DFT results

ErPtO2 in R-3m, #166, constrained to the ErNiO2 lattice by HSE06 → theoretical energy gap 0.00 eV
C26H18N4Ni in Cmc21, #36, pressure: 4.5 GPa by rVV10 (remark: doubtful: the cell isn't fully relaxed) → theoretical energy gap 1.09 eV
Ba6Sr5CaMg4 in C2/m, +2% biaxial strain in the (010) plane, other dimensions held by r2SCAN (remark: doubtful) → E(ε) − E(0) 3.372 meV atom⁻¹
InGa3Al4N8 in P3m1, #156, pressure: 12 GPa by HSE06 → theoretical smallest valence-to-conduction band gap at the same k-point 2.765 eV, hole effective mass (harmonic mean over directions) 0.834 m₀
Zn6STe5 in P3m1, #156 by PBEsol → atomic volume 26.5 A^3/atom
SeO2Cl2 in Fdd2, #43 by r2SCAN+D3(BJ) → formation energy -0.38 eV atom⁻¹
LaMgHfAs3 in P21/m, #11 by PBEsol → density of electronic states g(E) within roughly 0.4 eV on either side of the Fermi level 0.157 states/eV per atom
ZnAs2F12 in P-1, at 4.5 GPa by r2SCAN+D3(BJ) → average electron effective mass 0.73 m₀
RbKNaAuF6 in F-43m, #216 by SevenNet-0 (machine-learned potential) → formation energy -2.08 eV atom⁻¹
Al3Se3S in R-3m, #166 by r2SCAN → mass density 4.028 g/cm³, average nearest-neighbor distance ⟨dNN⟩ 2.418 Å, lattice parameter along the a axis 7.392 Å, lattice parameter c 18.29 Å, Al-site bond distance averaged over the first neighbor shell 2.515 Å
Co2Ti3Ge4 in C2/m, #12 by PET-OMat-S (machine-learned potential) → modulus of rigidity (Hill average) 59.79 GPa, VRH Young's modulus 156.5 GPa, Poisson's ratio (Voigt–Reuss–Hill average) 0.308, polycrystalline longitudinal sound velocity 5.614 km s⁻¹, vt (polycrystal) 2.954 km s⁻¹, Debye temperature ΘD from the average sound velocity 400.0 K
InSnTe2 in P4/mmm, #123 by SevenNet-0 (machine-learned potential) → atomic volume 32.3 A^3/atom